{"formula": "Ga3Y4Ag", "sg": "P4/mmm", "xc": "DFT-PBEsol", "ΔE_f [eV per atom]": -0.58}
{"formula": "ZnPtLa2Si2", "sg": "P-6m2", "xc": "DFT-r2SCAN", "calculated density [g/cm3]": 7.271, "average nearest-neighbour interatomic distance [Å]": 2.701, "cell parameter a [Å]": 4.247, "lattice parameter c [Å]": 8.691, "average nearest-neighbor distance at the 3-coordinate Pt site [Å]": 2.452}
{"formula": "CsLiSO4", "sg": "F-43m", "xc": "SevenNet-0 (machine-learned potential)", "lowest ω_opt(Γ) (< 0 if imaginary) [1/cm]": -28.36}
{"formula": "GaCa2SbO6", "sg": "C2/m", "xc": "DFT-HSE06", "calculated minimum vertical band gap [eV]": 4.200}
{"formula": "ScSbS2F2", "sg": "Pmn21", "xc": "rVV10", "ΔE_f [eV per atom]": -2.12}
{"formula": "PbSn3Ca2Te6", "sg": "C2", "xc": "DFT-r2SCAN", "remark": "doubtful", "electron effective mass m* [m0]": 0.14}
{"formula": "InGeTe2", "sg": "R-3m", "case": "+1% [1-100] uniaxial strain", "xc": "vdW-DF3-opt1", "D(E) averaged from about 0.2 eV below to about 0.2 eV above E_F [states/eV per atom]": 0.437, "average electron speed at the Fermi level [10⁵ m/s]": 7.240}
{"formula": "Pd5Sn", "sg": "C2/m", "xc": "DFT-HSE06", "remark": "without LO-TO splitting", "highest Γ-point phonon frequency [1/cm]": 213}
{"formula": "In2AlN3", "sg": "Imm2", "xc": "DFT-PBEsol", "remark": "without LO-TO splitting", "highest Γ-point phonon frequency [1/cm]": 672}
{"formula": "ZnPtF4", "sg": "I-4", "case": "using the PdZnF4 cell parameters", "xc": "PET-OMat-S (machine-learned potential)", "remark": "without LO-TO splitting", "highest Γ-point phonon frequency [1/cm]": 555}
{"formula": "WV2SiC4", "sg": "P3m1", "xc": "DFT-PBEsol", "lowest ω_opt(Γ) (< 0 if imaginary) [1/cm]": 81.71}
{"formula": "PbSn3Si2", "sg": "Imm2", "case": "using the Sn3GeSi2 cell parameters", "xc": "DFT-HSE06", "calculated energy gap [eV]": 0.31}